GGA-PBEsol run on tetragonal Li3VO4 [I4/mmm, no. 139] finished: single-crystal elastic constant C44 = 109.8 GPa, VRH Poisson's ratio = 0.164, speed of sound (longitudinal, polycrystalline) = 8.306 km s⁻¹, shear sound speed (polycrystalline) = 5.264 km s⁻¹, θD^el = 861.1 K
r2SCAN meta-GGA run on trigonal ordered In0.5Ga0.5As0.25Sb0.75 [P3m1, no. 156] finished: single-crystal elastic constant C44 = 21.89 GPa, VRH Poisson's ratio = 0.275, HV (empirical estimate) = 3.893 GPa, speed of sound (longitudinal, polycrystalline) = 3.887 km s⁻¹, shear sound speed (polycrystalline) = 2.164 km s⁻¹, θD^el = 229.6 K
PET-OMat-S (machine-learned potential) run on MnRu2In3 [P4/mmm] finished: single-crystal elastic constant C44 = 66.01 GPa, VRH Poisson's ratio = 0.304, speed of sound (longitudinal, polycrystalline) = 4.353 km s⁻¹, shear sound speed (polycrystalline) = 2.308 km s⁻¹, θD^el = 297.4 K
SevenNet-0 (machine-learned potential) run on rhombohedral Sc4RuNi2Zn [R-3m, no. 166] finished: single-crystal elastic constant C44 = 20.60 GPa, VRH Poisson's ratio = 0.404, speed of sound (longitudinal, polycrystalline) = 4.421 km s⁻¹, shear sound speed (polycrystalline) = 1.777 km s⁻¹, θD^el = 233.6 K
SevenNet-l3i5 (machine-learned potential) run on trigonal In6P2AsSb3 [P3m1, no. 156] finished: single-crystal elastic constant C44 = 15.27 GPa, VRH Poisson's ratio = 0.323, HV (empirical estimate) = 2.597 GPa, speed of sound (longitudinal, polycrystalline) = 3.572 km s⁻¹, shear sound speed (polycrystalline) = 1.827 km s⁻¹, θD^el = 192.0 K
SevenNet-0 (machine-learned potential) run on trigonal NbRh2Cu3Al2 [P3m1, no. 156] finished: single-crystal elastic constant C44 = 25.92 GPa, VRH Poisson's ratio = 0.431, speed of sound (longitudinal, polycrystalline) = 5.194 km s⁻¹, shear sound speed (polycrystalline) = 1.808 km s⁻¹, θD^el = 249.8 K
rigid-ion Morse (force field) run on tetragonal TiGeO4 [I-4m2, no. 119] finished: single-crystal elastic constant C44 = 91.50 GPa, VRH Poisson's ratio = 0.310, speed of sound (longitudinal, polycrystalline) = 8.430 km s⁻¹, shear sound speed (polycrystalline) = 4.424 km s⁻¹, θD^el = 666.6 K
PET-OMat-S (machine-learned potential) run on trigonal CuAg3Au3In3 [P3m1, no. 156] finished: single-crystal elastic constant C44 = 15.78 GPa, VRH Poisson's ratio = 0.413, speed of sound (longitudinal, polycrystalline) = 3.007 km s⁻¹, shear sound speed (polycrystalline) = 1.160 km s⁻¹, θD^el = 142.9 K
SevenNet-0 (machine-learned potential) run on rhombohedral V2Fe2Co3 [R3m, no. 160] finished: single-crystal elastic constant C44 = 42.22 GPa, VRH Poisson's ratio = 0.398, speed of sound (longitudinal, polycrystalline) = 5.938 km s⁻¹, shear sound speed (polycrystalline) = 2.446 km s⁻¹, θD^el = 362.8 K
PET-OMat-S (machine-learned potential) run on tetragonal Hf5Ni3 [P4/mmm, no. 123] finished: single-crystal elastic constant C44 = 50.44 GPa, VRH Poisson's ratio = 0.349, speed of sound (longitudinal, polycrystalline) = 3.850 km s⁻¹, shear sound speed (polycrystalline) = 1.855 km s⁻¹, θD^el = 239.0 K
GGA-PBEsol run on Zr3Pt3Ge2Si [P-62m] finished: single-crystal elastic constant C44 = 100.3 GPa, VRH Poisson's ratio = 0.310, speed of sound (longitudinal, polycrystalline) = 5.117 km s⁻¹, shear sound speed (polycrystalline) = 2.687 km s⁻¹, θD^el = 351.0 K
PET-MAD-S 1.6 (machine-learned potential) run on La2GaAl2Ge [P-6m2] finished: single-crystal elastic constant C44 = 43.33 GPa, VRH Poisson's ratio = 0.251, speed of sound (longitudinal, polycrystalline) = 4.588 km s⁻¹, shear sound speed (polycrystalline) = 2.646 km s⁻¹, θD^el = 303.1 K
DFT-LDA run on MgPbSe2 [I-42d] finished: single-crystal elastic constant C44 = 1.80 GPa
PET-OMat-S+D3(BJ) (machine-learned potential) run on tetragonal Ag2ZnSiTe4 [I-4, no. 82], fixed Na2ZnSiTe4 cell finished: single-crystal elastic constant C44 = 14.56 GPa, VRH Poisson's ratio = 0.348, speed of sound (longitudinal, polycrystalline) = 2.396 km s⁻¹, shear sound speed (polycrystalline) = 1.155 km s⁻¹, θD^el = 123.2 K
PET-OMAD-S (machine-learned potential) run on Ga5NP2As2 [R3m] finished: single-crystal elastic constant C44 = 37.10 GPa, VRH Poisson's ratio = 0.286, HV (empirical estimate) = 6.032 GPa, speed of sound (longitudinal, polycrystalline) = 5.193 km s⁻¹, shear sound speed (polycrystalline) = 2.841 km s⁻¹, θD^el = 351.8 K
MACE-MPA-0 (machine-learned potential) run on tetragonal Fe2Ni9As [P4/mmm, no. 123] finished: single-crystal elastic constant C44 = 98.80 GPa, VRH Poisson's ratio = 0.318, speed of sound (longitudinal, polycrystalline) = 5.977 km s⁻¹, shear sound speed (polycrystalline) = 3.086 km s⁻¹, θD^el = 458.3 K